Calculated properties

1. fluorinated β-Ga2O3 (010) surface with an F coverage of 11.6 nm⁻², ligand transfer F* + AlCl(CH3)2 → Cl* + AlF(CH3)2, which hands Cl to a top Ga atom (originally bonded to 3 F and 2 O; already with 2 Cl in place of as many F), 1.37 nm² supercell: rev-vdW-DF2//r²SCAN+rVV10 (remark: not checked against measurements; the surface is metastable, as it has a lower form) energy of the most strongly bound state found (relative to the separated reactants) -2.43 eV